- hydrogen-terminated silicon (111) surface (one H per topmost atom) after uptake of 5.2 HF per square nanometer, recoil ejection of SiF3 from the surface, kick along the outward normal to the group SiF3 as a whole, which has 1 Si-Si bond to the surface and whose Si lies 1.13 Å below the highest atom, 1.15 nm² cell at 0 K, one trajectory after a recoil of 6.271 eV: r2SCAN molecular dynamics restoring force on the SiF3 group at t = 14.8 fs 1.35 eV/Å, restoring force on the SiF3 group at t = 28.3 fs 1.84 eV/Å, restoring force on the SiF3 group at t = 43.3 fs 2.05 eV/Å, restoring force on the SiF3 group at t = 61.3 fs 2.16 eV/Å, restoring force on the SiF3 group at t = 82.3 fs 2.20 eV/Å, restoring force on the SiF3 group at t = 109.3 fs 1.62 eV/Å